Simulation summary

Q: What does r2SCAN+rVV10 give for single-layer GeTe with the SnS-type structure (coherent reversal path at constant lattice) (remark: not checked against measurements)?
A: The switching barrier is 85.53 meV per 4-atom cell.